* the aqueous equilibrium [Co(C5H7O2)(H2O)4]²⁺ ⇌ [Co(C5H7O2)(OH)(H2O)3]⁺ + H⁺, ligand, in any protonation state: acetylacetonate: ωB97M-V/SMD//B3LYP-D4 with 12 explicit outer waters (remark: this method missed its lab check; the method's mean absolute error on like measurements is 1.6 log units) pKa value at 25 °C 6.4, standard free energy of reaction (ΔG°_r, 25 °C) 36.6 kJ mol⁻¹
* the aqueous equilibrium [Sc(C2HO4)(H2O)5]²⁺ ⇌ [Sc(C2O4)(H2O)5]⁺ + H⁺, ligand, in any protonation state: oxalate: ωB97M-V/SMD//B3LYP-D4 with 12 explicit outer waters (remark: this method missed its lab check; the method's mean absolute error on like measurements is 1.6 log units) pKa value at 25 °C -2.0, standard free energy of reaction (ΔG°_r, 25 °C) -11.2 kJ mol⁻¹
* the aqueous equilibrium [Mn(C2H8N2)(H2O)4]²⁺ ⇌ [Mn(C2H8N2)(OH)(H2O)2]⁺ + H2O + H⁺, ligand, in any protonation state: ethylenediamine: ωB97M-V/C-PCM//B3LYP-D4 with no outer waters and a literature proton hydration energy (remark: the same calculation in ωB97M-V/SMD missed its lab check) pKa value at 25 °C 10.2
* the aqueous equilibrium [Pt(C3H4N2)(H2O)3]²⁺ ⇌ [Pt(C3H4N2)(OH)(H2O)2]⁺ + H⁺, ligand, in any protonation state: pyrazole: ωB97M-V/SMD//B3LYP-D4 with no outer waters and a literature proton hydration energy (remark: this method missed its lab check; the method's mean absolute error on like measurements is 4.1 log units) pKa value at 25 °C -2.7, standard free energy of reaction (ΔG°_r, 25 °C) -15.5 kJ mol⁻¹
* the aqueous equilibrium [Fe(C6H6O7)(H2O)3] ⇌ [Fe(C6H5O7)(H2O)3]⁻ + H⁺, ligand, in any protonation state: citrate: LC-ωPBE-D3(BJ)/SMD//B3LYP-D4 with no outer waters and a literature proton hydration energy (remark: the same calculation in ωB97M-V/SMD missed its lab check; the method's mean absolute error on like measurements is 4.1 log units) pKa value at 25 °C 5.4
* reaction [Bi(H3SiO4)(H2O)7]²⁺ ⇌ [Bi(H3SiO4)(OH)(H2O)5]⁺ + H2O + H⁺ in aqueous solution, ligand, in any protonation state: silicate: LC-ωPBE-D3(BJ)/SMD//B3LYP-D4 with no outer waters and a literature proton hydration energy (remark: the same calculation in ωB97M-V/SMD missed its lab check; the method's mean absolute error on like measurements is 4.1 log units) pKa value at 25 °C 1.7
* aqueous-phase deprotonation reaction [Hf(C6H6O7)(H2O)5]²⁺ → [Hf(C6H5O7)(H2O)5]⁺ + H⁺, ligand, in any protonation state: citrate: PBE0-D3(BJ)/SMD//B3LYP-D4 with no outer waters and a literature proton hydration energy (remark: the same calculation in ωB97M-V/SMD missed its lab check; the method's mean absolute error on like measurements is 4.1 log units) pKa value at 25 °C -2.6
* reaction [Cu(C2H8N2)(H2O)3]²⁺ ⇌ [Cu(C2H8N2)(OH)(H2O)]⁺ + H2O + H⁺ in aqueous solution, ligand, in any protonation state: ethylenediamine: ωB97M-V/SMD//B3LYP-D4 with 12 explicit outer waters (remark: this method missed its lab check; the method's mean absolute error on like measurements is 1.6 log units) pKa value at 25 °C 5.4, standard free energy of reaction (ΔG°_r, 25 °C) 30.9 kJ mol⁻¹
* the aqueous equilibrium [Sn(NH2OH)(H2O)4]²⁺ ⇌ [Sn(NH2OH)(OH)(H2O)2]⁺ + H2O + H⁺, ligand, in any protonation state: hydroxylamine: ωB97M-V/C-PCM//B3LYP-D4 with no outer waters and a literature proton hydration energy (remark: the same calculation in ωB97M-V/SMD missed its lab check) pKa value at 25 °C -4.5
* ionization of the monoanion [Ru(C6H4O2)2(H2O)2]⁻ to the dianion [Ru(C6H4O2)2(OH)(H2O)]²⁻ and H⁺ in aqueous media, ligand, in any protonation state: catecholate: PBE0-D3(BJ)/SMD//B3LYP-D4 with no outer waters and a literature proton hydration energy (remark: the same calculation in ωB97M-V/SMD missed its lab check; the method's mean absolute error on like measurements is 4.1 log units) pKa value at 25 °C 12.3
* aqueous-phase conversion of [Ce(C6H6O7)(H2O)6]⁺ to [Ce(C6H5O7)(H2O)6] with release of H⁺, ligand, in any protonation state: citrate: ωB97M-V/C-PCM//B3LYP-D4 with no outer waters and a literature proton hydration energy (remark: the same calculation in ωB97M-V/SMD missed its lab check) pKa value at 25 °C 3.0
* the aqueous equilibrium [Ce(SO4)(H2O)7]²⁺ + H2O ⇌ [Ce(SO4)(OH)(H2O)7]⁺ + H⁺, ligand, in any protonation state: sulfate: PBE0-D3(BJ)/SMD//B3LYP-D4 with no outer waters and a literature proton hydration energy (remark: the same calculation in ωB97M-V/SMD missed its lab check; the method's mean absolute error on like measurements is 4.1 log units) pKa value at 25 °C -1.3
* the aqueous equilibrium [Mn(C4H5O6)(H2O)4]⁺ ⇌ [Mn(C4H4O6)(H2O)3] + H2O + H⁺, ligand, in any protonation state: L-tartrate: ωB97M-V/SMD//B3LYP-D4 with 12 explicit outer waters (remark: this method missed its lab check; the method's mean absolute error on like measurements is 1.6 log units) pKa value at 25 °C 5.6, standard free energy of reaction (ΔG°_r, 25 °C) 31.8 kJ mol⁻¹
* aqueous-phase conversion of [Cr(C6H4O2)(H2O)4]⁺ to [Cr(C6H4O2)(OH)(H2O)3] with release of H⁺, ligand, in any protonation state: catecholate: r2SCAN-D4/SMD//B3LYP-D4 with no outer waters and a literature proton hydration energy (remark: the same calculation in ωB97M-V/SMD missed its lab check; the method's mean absolute error on like measurements is 4.0 log units) pKa value at 25 °C 4.4
* the aqueous equilibrium [Cr(CH3N5)(OH)(H2O)4]²⁺ ⇌ [Cr(CH3N5)(OH)2(H2O)3]⁺ + H⁺, ligand, in any protonation state: 5-aminotetrazolate: LC-ωPBE-D3(BJ)/SMD//B3LYP-D4 with no outer waters and a literature proton hydration energy (remark: the same calculation in ωB97M-V/SMD missed its lab check; the method's mean absolute error on like measurements is 4.1 log units) pKa value at 25 °C 3.5
* reaction [Zn(C3H4N2)2(H2O)4]²⁺ ⇌ [Zn(C3H4N2)2(OH)(H2O)2]⁺ + H2O + H⁺ in aqueous solution, ligand, in any protonation state: pyrazole: r2SCAN-D4/SMD//B3LYP-D4 with 12 explicit outer waters (remark: the same calculation in ωB97M-V/SMD missed its lab check; the method's mean absolute error on like measurements is 2.6 log units) pKa value at 25 °C 4.4